Computed values

[DFT-PBEsol] SrMg3S4 (P4/mmm): total (electronic + ionic) dielectric constant = 38.1